Calculated properties

Crystal & System & Theory & Remark & Result \\
\hline
Mo substituting for Si at the asymmetric 60° grain boundary (-9 3 4)/(-5 -1 20) in C11b MoSi2 & lowest arrangement found, 3.32 antisite atoms per nm² & GGA-PBEsol & not checked against measurements & mean segregation energy E_seg per antisite atom referenced to a substitutional site in bulk MoSi2 (negative = favorable) -3.43 eV \\
substitutional S on Mo sites at the MoSi2(110)/TiN(111) interface (tetragonal MoSi2, N-terminated TiN) & one solute per 0.71 nm² of interface, lattice-matched at 4:9 surface cells with a 0.1° twist, mismatch strain of 0.9% and 0.6% taken up by TiN & RPBE & not checked against measurements; an idealized interface, with no sites tried inside the TiN; the solute relaxes over 1 Å off that site & segregation energy at the most stable site, relative to a substitutional site in bulk MoSi2 (negative = favorable segregation) -4.54 eV \\